First-principles data

## otherwise bare Si(001)-(2×1), reaction SnH2* → SnH* + H* (decomposition of an adsorbed fragment; the group's H moves to a surface Si atom that is two bonds from its site) bridging the two atoms of one dimer (Si and Si), 2.36 nm² cell
r2SCAN+rVV10 results
zero-point energy correction to the activation energy: -0.08 eV

## slab of Si0.5Ge0.5(100) with OH and H bonded to the Si and Ge atoms of each dimer, respectively, on alternating sides of the row, etch step (*Ge)2(*GeH)Si(OH) + HCl(g) → (*Ge)2(*GeH)SiCl + H2O(g) (HCl replacing OH), at the Si that starts bonded to O at 1.66, Ge at 2.39, Ge at 2.39 and Ge at 2.46 Å, whose 1.66 Å bond breaks, 1.22 nm² cell
r2SCAN+rVV10 results
remark: one random arrangement of the alloy
zero-point contribution to the activation barrier measured from the adsorbed reactant: 0.07 eV
change in zero-point energy from the separated reactants to the transition state: 0.14 eV
vibrational zero-point correction to ΔE_ads of the unreacted molecule: 0.06 eV
zero-point contribution to ΔE_rxn from separated reactants to separated products: 0.06 eV

## a-SiO2 slab with a surface OH concentration of 4.1 per nm², reaction O-H* + InMe3 → O-InMe2* + CH4 (first ligand exchange), 1.45 nm² cell
r2SCAN+rVV10 results
remark: one patch of a glass that a learned potential made
zero-point vibrational energy (ZPVE) correction to the barrier from the adsorbed state: -0.11 eV
ZPE(TS) − ZPE(separated reactants): -0.06 eV
ΔZPE_ads (pre-reaction state): 0.05 eV
change in zero-point energy from isolated reactants to isolated products: 0.01 eV